First-principles data

LiInCo4Se8 (space group F-43m, No. 216) by PBEsol => minimum optical phonon frequency ω_min at the Γ point (imaginary modes negative) 93.54 cm^-1